| crystal | symmetry | functional | result |
|---|---|---|---|
| TiNbCo2Si4 | No. 115 | HSE06 | calculated energy gap 0.00 eV |
| V2Hf2S5Se3 | Pm | HSE06+D3(BJ) | magnetization M 0.20 μB/atom |
| Ba2Au2Sn | No. 15 | HISS | calculated energy gap 0.00 eV |
| InGa4As3P2 | R3m | HSE06 | calculated Eg (direct) 1.043 eV |